DFT results

r2SCAN+SOC run on URhGa5 (P4/mmm, No. 123), uniaxial strain ∥ [100]: +0.8% finished: DOS within ~0.2 eV of EF = 0.656 states/eV per atom
HISS+SOC run on Y2OsPt3Si4 (P-4m2, No. 115), (001) biaxial strain, ε = -1.2% finished: DOS within ~0.2 eV of EF = 0.232 states/eV per atom